Calculated properties

V4Zn2O (space group P4/mmm), no spin by r²SCAN → density 6.77 g/cm³, E_coh per atom 4.02 eV per atom, N(EF) 0.96 per eV per atom
Bi₄CdTe₇ (space group P3̄m1, no. 164) by r²SCAN+rVV10 → density 7.55 g/cm³, decomposition energy (negative if stable) 10 meV/atom, E_coh per atom 2.72 eV per atom
Sr₃Cr₂W₂O₁₂ (space group P4̄m2, no. 115) by r²SCAN → density 6.60 g/cm³, decomposition energy (negative if stable) 23 meV/atom, E_coh per atom 6.06 eV per atom
Ti5MoSnB2 (space group Pm) by PBE → density 5.95 g/cm³, decomposition energy (negative if stable) 137 meV/atom, E_coh per atom 5.76 eV per atom, N(EF) 0.64 per eV per atom
NaPt2Al (space group P63/mmc) by r²SCAN → density 10.59 g/cm³, E_coh per atom 4.55 eV per atom, N(EF) 0.32 per eV per atom
Bi₂TeS (space group P3m1, no. 156) by r²SCAN → density 7.39 g/cm³, decomposition energy (negative if stable) 19 meV/atom, E_coh per atom 2.72 eV per atom, N(EF) 0.04 per eV per atom [measured: Bi2TeS (ingodite, P-3m1): density 7.98 g/cm³ (from X-ray cell)]
Si (space group I4̄2d, no. 122), ISPIN = 1 by PBE → density 2.32 g/cm³, E_coh per atom 4.23 eV per atom [measured: Si (Fd-3m): density 2329 kg/m³, or 2.329 g/cm³ (293 K), cohesive energy 450 kJ/mol (heat of vaporisation)]
Tl₂AgMoF₆ (space group Fm3̄m, no. 225) by r²SCAN+U → density 6.94 g/cm³, decomposition energy (negative if stable) 62 meV/atom